Calculated properties

| Crystal | Symmetry | Functional | Density [g/cm³] | Energy above competing phases [meV/atom] |
|---|---|---|---|---|
| Ag3NiNbO5 | P2_1 | r2SCAN+U | 6.77 | 7 |